Calculated properties

| Crystal | Space group | Case | Theory | Formation energy per atom [eV/atom] | measured |
|---|---|---|---|---|---|
| layered hexagonal aluminium nitride | P63/mmc, No. 194 | starting from the P63/mmc structure | PET-OMat-S (machine-learned potential) | -1.35 | AlN (P63mc): formation enthalpy = -76.5 kcal/mol (298 K) |
| Fe6GeSi | P4/mmm, No. 123 | - | PET-OMat-S (machine-learned potential) | -0.18 | - |